Simulation summary

1. Ge solute at the Σ11 (113)/[1-10] symmetrical tilt grain boundary of bcc Mo, segregation site: most compressed Mo, boundary area per solute atom = 0.99 nm²: r²SCAN (remark: this method missed its lab check) segregation energy relative to a substitutional site in bulk Mo (negative = favorable segregation) -1.18 eV